Simulation summary

Si substituting for Tl in TlTe in C2/c (1 in 16) was studied in HSE06 (remark: doubtful: it includes the strain energy of another functional's geometry), where its ΔE_sub equals 1.21 eV.
Within PBEsol, Cd_Al (12-fold site) in intermetallic CoAg2Al2 in I4mm (1 out of 10) is found to have a ΔE_sub of 0.15 eV.
Within r2SCAN, a (110)-oriented surface of intermetallic Ni3AuZn2 in P4/mmm (7.9 Å thick) is found to have a WF of 4.85 eV.
Sr4PbO5 in I4 was studied in HSE06, where its computed widest gap in the density of states around EF equals 3.747 eV and its computed E_gap (HOMO-LUMO) equals 3.747 eV.
Within PBEsol, SrZnSn2 in P21/m is found to have an elastic Debye temperature θD of 221.2 K.
Within r2SCAN, vanadium at the cobalt position in Co2B (cobalt boride) in I4/mcm (25% V substitution) is found to have a mean density of states in a window of roughly ±0.4 eV centred on EF of 0.540 states/eV per atom, a spin polarization near EF of 19.57 %, a total magnetic moment per cell of 3.872 Bohr magnetons and a largest single-site spin moment (m_max) of 1.425 Bohr magnetons.
intermetallic CrIr3 in P63/mmc was studied in LDA, where its mean density of states in a window of roughly ±0.2 eV centred on EF equals 0.889 states/eV per atom, its spin polarization near EF equals 3.41 % and its largest single-site spin moment (m_max) equals 0.087 Bohr magnetons.
A (100)-oriented surface of intermetallic Sr2MgIn2 in P4/mbm (11.9 Å thick) was studied in HISS, where its WF equals 2.57 eV.
A (010)-oriented surface of Ga4AlAs5 (gallium aluminum arsenide) in Cm (6.0 Å thick) was studied in HSE06@PBE, where its electron affinity (EA) equals 4.56 eV.
Within rVV10, neutral V_S (site 4 of 7) in Hf3TaS7Se in P3m1 (calculated in a cell of 36 atoms) is found to have a mean density of states in a window of roughly ±0.4 eV centred on EF of 0.240 states/eV per atom.
Pb substituting for In (site 3 of 5) in Ca3In12Sn in P4/mmm (1 in 24) was studied in HISS, where its mean density of states in a window of roughly ±0.4 eV centred on EF equals 0.403 states/eV per atom.
Ag substituting for K in KCuS in P63/mmc (1 in 8) was studied in OFR2 (remark: doubtful: it includes the strain energy of another functional's geometry), where its ΔE_sub equals 2.38 eV.
A (110)-oriented surface of intermetallic Cr2FeAl in F-43m (4.0 Å thick) was studied in optB86b-vdW (remark: doubtful), where its WF equals 4.77 eV.
Neutral Li_Hf in Cs2Li2HfSe4 (cesium lithium hafnium selenide) in C222 (calculated in a cell of 36 atoms) was studied in HSE06, where its mean radial displacement of the defect's first coordination shell (positive outward) equals -0.025 Å and its maximum atomic displacement in the host lattice equals 0.385 Å.
Hf_Ta in 1T-TaS2 in P-3m1 (1 out of 9) was studied in r2SCAN+D3(BJ), where its mean density of states in a window of roughly ±0.4 eV centred on EF equals 0.440 states/eV per atom.
Si_C (next to 1 Nb and 5 Ti) in Ti3Nb2C4 (titanium niobium carbide) in C2/m (1 out of 12) was studied in HSE06, where its mean density of states in a window of roughly ±0.4 eV centred on EF equals 0.289 states/eV per atom.
Within PBEsol, Zr2Ta3Ge4 (zirconium tantalum germanide) in P21/c is found to have a lowest ω_opt(Γ) (< 0 if imaginary) of 85.98 cm^-1.
A slab model of the (100) surface of EuTiO3Cl (thickness ~9 Å, S replacing the outermost O atoms) was studied in HSE06, where its total magnetic moment per atom equals 1.00 μB per atom.
Within HSE06, a (001)-oriented surface of intermetallic IrRh2 in I41/amd (11.4 Å thick) is found to have a computed band gap of 0.00 eV.
A 2D sheet of WMoVSe6 (tungsten molybdenum vanadium selenide) in Cm (layer count 1) was studied in rVV10, where its E_form equals -0.46 eV per atom.
Within PBEsol, MoPt2Si2Ge in Pmc21 is found to have an E_form of -0.61 eV per atom.
intermetallic LaPd4Ga in Cmmm was studied in r2SCAN, where its mean density of states in a window of roughly ±0.4 eV centred on EF equals 0.332 states/eV per atom.
PuNiC2 (plutonium nickel carbide) in Amm2 was studied in PET-OMat-S (machine-learned potential), where its V/N equals 12.4 Å³/atom.
Zr_Hf in HfTa2N (hafnium tantalum nitride) in P4/nmm (1 out of 8) was studied in r2SCAN, where its mean density of states in a window of roughly ±0.4 eV centred on EF equals 0.631 states/eV per atom.
Zn_Mn in quadruple perovskite YMn3Al4O12 (1 out of 6) was studied in PBEsol (remark: not the ground state; doubtful), where its total magnetic moment per cell equals 19 Bohr magnetons.
Within r2SCAN, Rb2NaMnF6 (rubidium sodium manganese fluoride) in I4/mmm is found to have a largest single-site spin moment (m_max) of 3.435 Bohr magnetons.
Tl2LiAgI2Cl2 in Pmm2 was studied in BEEF-vdW, where its maximum zone-centre vibrational frequency of the computational cell equals 308.8 cm^-1.
Within WC, Ca2PF in Pmmn is found to have a computed minimum direct band gap of 1.064 eV.
Neutral V_Pd in intermetallic IrPdCuGa in F-43m (32-atom supercell, referenced to the pure elements) was studied in PBEsol, where its ΔEf equals 1.38 eV.
A (100)-oriented surface of YFe2Ge2 (yttrium iron germanide) in I4/mmm (5.9 Å thick) was studied in HSE06 (remark: doubtful: it includes the strain energy of another functional's geometry), where its surface formation energy equals 0.92 J m-2.
Neutral H_i in HfZrN2O in I4mm (calculated in a cell of 25 atoms) was studied in r2SCAN, where its maximum atomic displacement in the host lattice equals 0.292 Å.
Within SevenNet-l3i5 (machine-learned potential), neutral Cu_Ag (next to 8 Ag and 4 Cu) in intermetallic Ag4Cu in I4/mmm (25-atom simulation cell, Cu-rich chemical potentials) is found to have a ΔEf of 0.22 eV.